SiHCl3 adsorbed on β-Si3N4(0001) with 6.0 F and 6.0 NH per nm² (coverage 0.67 per nm², intact) was studied in HSE06-D3//r²SCAN+rVV10 (remark: not checked against measurements), where its adsorption energy, negative when adsorption is favourable equals -0.51 eV.
an O vacancy in amorphous InGaZnO4 of low density (5.53 g/cm³) (168-atom sample no. 6) was studied in HSE06 + transition-state theory with r²SCAN prefactors (remark: a learned potential made the glass; not checked against measurements), where its log10 D$_{eff}$ [cm²/s] (T = 100 °C, E$_{F}$ = CBM, trapping at q = 0) equals -21.6, its log10 D$_{eff}$ [cm²/s] (T = 200 °C, E$_{F}$ = CBM, trapping at q = 0) equals -17.3, its log10 D$_{eff}$ [cm²/s] (T = 300 °C, E$_{F}$ = CBM, trapping at q = 0) equals -14.5 and its log10 D$_{eff}$ [cm²/s] (T = 400 °C, E$_{F}$ = CBM, trapping at q = 0) equals -12.6.
Within r²SCAN on HSE06 geometries, a substitutional scandium impurity in silicon (Si) (charge 0, spin 1/2, about Cs symmetry, nucleus: Si with 4 Si at 2.32 to 2.36 Å, 2.32 Å from the atom with the most spin, mean of 2 alike) (remark: sensitive to the k-mesh) is found to have a Voronoi atomic spin population ρ of 0.013 electrons.
coherently strained Al$_{0.5}$Ga$_{0.5}$N on GaN(0001) (interface 1, the Ga face, (0001), of GaN against Al0.5Ga0.5N) was studied in HISS (remark: the alloy is an ordered stand-in; not checked against measurements), where its conduction band offset (CBM of Al0.5Ga0.5N less that of GaN) equals 0.61 eV.
A free-standing 0.91 nm thick (110) film of MoSi2 [I4/mmm] (4 atomic layers) was studied in PBEsol on rescaled r²SCAN geometries (remark: this method missed its lab check on elements' work functions), where its electron work function equals 4.26 eV.
Within binary-encounter-Bethe (BEB) theory on Hartree-Fock orbitals with an ωB97M-V threshold, gaseous GaF3(SMe2) (name: (dimethyl sulfide)trifluorogallium) (remark: not checked against measurements) is found to have a peak total electron-impact ionisation cross-section of 13.1 Å² and an incident electron energy at maximum ionization cross section of 96 eV.
The reaction O-H* + Hf(MeCp)2Me(OMe) → O-Hf(MeCp)2(OMe)* + CH4 (first ligand exchange) on hydroxylated alpha-Al$_{2}$O$_{3}$ (0001) surface with 15.3 bridging OH groups per square nanometre (1.37 nm² cell) was studied in ωB97M-V//r²SCAN+rVV10 (remark: r2SCAN+rVV10 missed its lab check on barriers), where its activation energy with respect to the adsorbed reactant equals 1.92 eV, its E$_{TS}$ relative to separated reactants equals 0.85 eV, its reverse activation barrier measured from the adsorbed final state equals 2.37 eV and its maximum uphill energy along the full pathway through desorption, from any state to any later one equals 1.92 eV.
N on O's site in amorphous In2O3 (mean over sites, Fermi level at the conduction band minimum, against ½N2 and ½O2) was studied in HSE (remark: a learned potential made the glass; not checked against measurements, and a related check on crystals missed), where its charged-state formation energy (q = +1) equals 4.90 eV and its charged-state formation energy (q = -1) equals 4.39 eV.